Calculated properties

VTiSi4 [Amm2]; rVV10 (remark: doubtful: it includes the strain energy of another functional's geometry); formation energy -0.28 eV per atom
TaNb3Ru4, (010) film, about 12 Å thick (on the ordered crystal's own axes); WC; computed band gap 0.00 eV
xenotime-type LuAsO4, germanium on the arsenic site (Ge_As), 1 in 8; DFT-PBEsol; net spin moment of the cell 1 μB; largest spin moment on one atom 0.128 μB
Zr2Hf4Se11S, 2D sheet; DFT-PBE; electron affinity 5.04 eV
GeSe [Pnma], neutral missing germanium atom (v_Ge), under +2% of biaxial strain in the (100) plane, 32-atom cell, Se-rich; DFT (LDA) (remark: doubtful: it includes the strain energy of another functional's geometry); formation energy 1.48 eV
YAlO3 [R3]; HSE06@PBE; computed widest gap near the Fermi level 5.872 eV; computed gap between filled and empty levels 5.872 eV
WTaGeSi3 (010) surface [Amm2], 6.9 Å film; DFT-PBE; density of states within about 0.2 eV of the Fermi level 0.672 states/eV per atom
Ge5SiN8 [Pm], neutral missing nitrogen atom (v_N) (site 1 of 8), 28-atom cell, from the pure elements; DFT-PBE; formation energy 2.31 eV
InTlS2 [I222]; DFT-r2SCAN (remark: doubtful); electron effective mass 0.38 electron masses
Cd2ZnMg3S3Se3 [Cm]; DFT-PBEsol; electron effective mass 0.16 electron masses
double perovskite LiBa2ReO6 [Fm-3m], (110) surface, 8.6 Å film; DFT-PBEsol; ionization energy 5.65 eV
Ag6Au (11-20) surface [R-3], 7.6 Å film; EAM (force field); surface energy 1.11 J/m²
Cu3Au-type Au3Li (111) surface, 4.6 Å film; DFT-PBE (remark: doubtful); density of states within about 0.2 eV of the Fermi level 0.202 states/eV per atom
Sn2CGe (10-10) surface [P63mc], 16.9 Å film; DFT-PBE; density of states within about 0.2 eV of the Fermi level 0.410 states/eV per atom
GaInSe2 [P-3m1]; r2SCAN+D3(BJ); hole mass (harmonic mean over directions) 0.221 m_e
Cd2SSe [P3m1]; HSE06@PBE; computed smallest direct gap 1.611 eV
alpha-TiNI, 2D sheet, 1 layer; DFT (LDA); cleavage energy 0.15 J/m²
Zr3Cu4Pb2 [P-62m]; DFT-PBEsol; density of states within about 0.4 eV of the Fermi level 0.430 states/eV per atom
GaInS2 [R3m]; PBE+D3; computed band gap 0.92 eV
AuRuGe2 (100) surface [Pmn21], 3.7 Å film; DFT-PBEsol; mean distance to the nearest neighbour 2.486 Å; distance between the film's outermost nuclei 2.637 Å; shortest distance between two atoms 2.486 Å
Al4Mg [P-1]; DFT-PBEsol; lattice constant a 2.898 Å; lattice constant b 5.023 Å; lattice constant c 6.486 Å
Hf2S3Se [P3m1], neutral sulfur-on-selenium antisite (S_Se), 24-atom cell; PBE+D3(BJ); computed widest gap near the Fermi level 0.702 eV; computed gap between filled and empty levels 0.702 eV
CdPtF6 [R-3]; HSE06@PBE; computed widest gap near the Fermi level 4.093 eV; computed gap between filled and empty levels 4.093 eV
WCoP (001) surface [Pnma], 6.7 Å film; revPBE; work function 3.85 eV